Simulation summary

adsorbed cyclo-CH2CH2CH2CH2CH2CH2 on the (321) surface of molybdenum; optB88-vdW//rev-vdW-DF2 (remark: the same calculation in rev-vdW-DF2 missed its lab check on binding energies); harmonic free energy of adsorption at 10 Pa (200 °C) 0.36 eV; harmonic free energy of adsorption at 10 Pa (300 °C) 0.60 eV; harmonic free energy of adsorption at 10 Pa (400 °C) 0.82 eV